{"compound": "As1 Ga2 In2 N3", "space_group": "Pm, No. 6", "method": "PET-OMAD-S (machine-learned potential)", "remark": "without LO-TO splitting", "maximum zone-center phonon frequency (no LO-TO splitting) [cm^-1]": 574}
{"compound": "Ba3 O9 Sn1 Ti2", "space_group": "Cmm2, No. 35", "system": "+1.2% axial strain in the [010] direction", "method": "RPBE", "computed minimum direct energy gap [eV]": 2.158}
{"compound": "SrCaTi2O6", "space_group": "P4/mmm", "system": "at 8 GPa", "method": "GGA-PBEsol", "lattice parameter a [Å]": 3.820, "lattice constant c [Å]": 7.637, "theoretical density [g/cm³]": 4.759, "average nearest-neighbour interatomic distance [Å]": 2.061, "mean Ti-site bond distance (CN = 6) [Å]": 1.910}
{"compound": "As1 Au1 O7 P2", "space_group": "C2, No. 5", "system": "cell parameters taken from AuSbP₂O₇", "method": "GGA-PBEsol", "remark": "doubtful", "hole effective mass m_h* harmonically averaged over directions [m₀]": 2.448}
{"compound": "ZrHfO4", "space_group": "R-3m", "method": "MACE-MPA-0 (machine-learned potential)", "bulk modulus B [GPa]": 239}
{"compound": "L10 CoPd", "system": "AFM, alternating (100) planes", "method": "GGA-PBE", "theoretical density [g/cm³]": 10.26, "average nearest-neighbour interatomic distance [Å]": 2.648}
{"compound": "ScNaH2F2", "space_group": "R3m", "method": "rev-vdW-DF2", "formation enthalpy [eV per atom]": -2.0}
{"compound": "Co3Cu", "space_group": "I4/mmm", "method": "GGA-PBEsol", "lattice parameter a [Å]": 3.505, "lattice constant c [Å]": 6.991, "theoretical density [g/cm³]": 9.296, "average nearest-neighbour interatomic distance [Å]": 2.475, "minimum first-shell coordination distance d_min of Co [Å]": 2.475, "maximum distance from Co to its first-shell neighbors [Å]": 2.478}